Simulation summary

GLLB-SC run on orthorhombic Si3GeO8 in No. 47, uniaxial [100] strain of +1.5% finished: hole mass (harmonic mean over directions) = 1.566 m_e